First-principles data

Within r2SCAN meta-GGA, Mg3Zn3As4 [Cm] is found to have an elastic constant C11 of 94.6 GPa, an elastic constant C12 of 25.6 GPa, an elastic constant C13 of 30.7 GPa, an elastic constant C22 of 112 GPa, an elastic constant C23 of 48.6 GPa and an elastic constant C33 of 103 GPa.